First-principles data

Within GGA-PBEsol, NaLi5O6 [R32] is found to have a density of 2.312 g/cm^3, a mean nearest-neighbour (NN) spacing of 1.777 Å, a length of lattice vector a of 5.675 Å, a length of lattice vector c of 11.88 Å, an average distance d_avg from Li to the 6 nearest atoms of 2.137 Å and an average distance d_avg from Na to the 6 nearest atoms of 2.221 Å.
Within BEEF-vdW, BaNb4O6 [P4/mmm] is found to have a near-Fermi-level density of states (DOS, window half-width ≈ 0.4 eV) of 0.271 states/eV per atom.
RuRhPtAl3 [Amm2] was studied in HSE06 (remark: doubtful: it includes the strain energy of another functional's geometry), where its ΔH_f equals -1.2 eV per atom.
Within SCAN+rVV10, a (110)-oriented surface of ScZrZn2 [P4/mmm] (11.5 Å thick) (remark: doubtful: it includes the strain energy of another functional's geometry) is found to have a specific surface energy of 1.7 J/m².
A (11-20)-oriented surface of K3Na3Bi2 [P3m1] (5.6 Å thick) was studied in HSEsol, where its IP equals 2.8 eV.
Within HSE06, a (010)-oriented surface of Ag3AuS2 [Ibam] (12.7 Å thick) is found to have a specific surface energy of 0.2 J/m².
Within r²SCAN, a neutral Ga vacancy in V3GaN [Cmcm] (30-atom cell, from the pure elements) is found to have an E_form of 2.7 eV.
Within GGA-PBEsol, W2Co3Ni3 [R32] is found to have a B_0 of 284 GPa.
Within PET-OMat-S (machine-learned potential), a (110)-oriented surface of Na4GaI5 [C2/m] (8.6 Å thick) is found to have a specific surface energy of 0.2 J/m².
Within GGA-PBEsol, Pb at the Bi position (Pb_{Bi}) in Sc4C2Bi [R-3m] (1 of 4 replaced) is found to have a ΔE_sub of 0.1 eV.
Within vdW-DF3-opt1, a neutral Y interstitial (Y_{i}) in Y6NiIn2 [P-62m] (vs. pure elements, 27 atoms/cell) (remark: doubtful: it includes the strain energy of another functional's geometry) is found to have an E_form of 1.4 eV.
SrCo2N2 [I4/mcm] was studied in r²SCAN, where its length of lattice vector a equals 6.000 Å, its length of lattice vector c equals 8.311 Å, its density equals 5.183 g/cm^3, its mean nearest-neighbour (NN) spacing equals 1.993 Å and its average distance d_avg from Sr to the 16 nearest atoms equals 3.095 Å.
Within r2SCAN+SOC, a neutral vacant Zn site (Va_{Zn}) (site 3 of 3) in La2CuZn4Al3 [P-4m2] (vs. pure elements, 30 atoms/cell) (remark: doubtful: it includes the strain energy of another functional's geometry) is found to have an E_form of 1.4 eV.
A neutral H interstitial in SrFeO2Cl [C2/m] (30-atom cell) was studied in r²SCAN (remark: not the ground state), where its maximum host-atom displacement equals 0.463 Å.
Ca4Al5NiO13 [P1] (well-separated dopants) was studied in r2SCAN+rVV10, where its net spin magnetic moment per cell equals 6 μB and its largest local spin magnetic moment μ_spin equals 1.972 μB.
ZrV4W [F-43m] was studied in mBEEF, where its near-Fermi-level density of states (DOS, window half-width ≈ 0.4 eV) equals 1.256 states/eV per atom.
Within r2SCAN+D3(BJ), TaSe2H [Cm] is found to have an elastic constant C44 of 12.87 GPa and a ν_H of 0.236.
Within MVS, YRh4Si2 [P4_2/mnm] is found to have a near-Fermi-level density of states (DOS, window half-width ≈ 0.4 eV) of 0.631 states/eV per atom.
Within GGA-PBEsol, As at the Bi position (As_{Bi}) in K2Ca2SbBi [P4mm] (1 of 4 replaced) is found to have a theoretical widest DOS gap near the Fermi level E_F of 1.262 eV and a theoretical HOMO-LUMO energy gap ΔE_HL of 1.262 eV.
Neutral antisite Pt on the Si sublattice (Pt_{Si}) (next to 3 Ir, 1 Pt and 5 Zr) in Zr2IrPtSi2 [Pmn2_1] (24 atoms/cell) was studied in r²SCAN (remark: doubtful: the result may have an error that comes from the set-up or the analysis), where its mean outward NN displacement Δr around the defect equals 0.044 Å.
Y at the Sc position (Y_{Sc}) (site 1 of 4) in Sc9ZrIn2 [P4/mmm] (1 of 18 replaced) was studied in HSE06, where its ΔE_sub equals 0.4 eV.
Within HSE06, a (0001)-oriented surface of MgAg3In3 [R-3] (11.1 Å thick) is found to have a workfunction of 4.1 eV.
HMnCl3 [P-1] was studied in PBEsol+DMFT (remark: not the ground state), where its largest lasting magnetic moment of any d shell in the paramagnetic regime equals 4.869 μB and its maximum instantaneous local moment of a d shell equals 4.882 μB.
Within r2SCAN+SOC, Cu at the Sn position (Cu_{Sn}) in L12 Pt3Sn (1 of 8 replaced) is found to have a near-Fermi-level density of states (DOS, window half-width ≈ 0.4 eV) of 0.453 states/eV per atom.
Within LDA, the (010) surface of PbGe2F6 [C2/m] (13.9 Å film) is found to have an electron affinity χ of 2.8 eV.
Within HSEsol, a (110)-oriented surface of RbCrCl3 [C2/c] (12.0 Å thick) (remark: not the ground state) is found to have a theoretical energy gap of 3.2 eV.
The (010) surface of TlMnCl3 [Pnma] (5.6 Å film) was studied in HSE06, where its magnetic moment per atom equals 1.0 μ_B/atom.
A neutral vacant K site (Va_{K}) in CsKSb3 [Fmmm] (vs. pure elements, 30 atoms/cell) was studied in HSE06 (remark: doubtful: it includes the strain energy of another functional's geometry), where its E_form equals 2.0 eV.
Ag substituting for Mg in Mg2Rh5ZnB2 [P4/mbm] (1 in 8) was studied in HSE06, where its ΔE_sub equals 2.1 eV.
A neutral vacant Se site (Va_{Se}) (next to 2 Sn and 1 Ti) in TiSn2PtSe8 [P2/m] (vs. pure elements, 24 atoms/cell) was studied in BEEF-vdW (remark: doubtful: it includes the strain energy of another functional's geometry), where its E_form equals 0.6 eV.
Within HSE06, Si at the Ge position (Si_{Ge}) in La4GeAs2 [I-42d] (1 of 4 replaced) is found to have a near-Fermi-level density of states (DOS, window half-width ≈ 0.4 eV) of 0.722 states/eV per atom.
Cl at the O position (Cl_{O}) (4-fold site) in hexagonal gadolinium(III) oxide [P-3m1] (1 of 18 replaced) was studied in r²SCAN (remark: doubtful), where its net spin magnetic moment per cell equals 83.8 μB and its largest local spin magnetic moment μ_spin equals 6.911 μB.